First-principles data

Crystal  System  Functional  Remark  V_rel (q = +4, EF = VBM) [Å^3]  Relaxation volume for q = +4, EF at the CBM [Å^3]  Biaxial strain coefficient of the defect formation energy ((001) plane, tensile positive), lowest value over all orientations, charge state +4, Fermi energy at the valence-band edge [meV/%]  max. slope of formation energy vs. (001) biaxial tensile strain across orientational variants of the defect, q = +4, EF = VBM [meV/%]  Strain sensitivity of the defect formation energy under [110] uniaxial tensile stress, signed minimum over orientations (q = +4, Fermi level at VBM) [meV/%]  max. dE_f/dε over orientations (uniaxial stress ∥ [110], tensile ε > 0, q = +4, EF = E_VBM) [meV/%]
bixbyite yttrium oxide  defect pair of oxygen-site nitrogen and oxygen-site nitrogen, minimum-energy configuration at every charge state  r²SCAN  depends on the cell's size; not checked against measurements  14.6  32.0  -193  -98  -116  3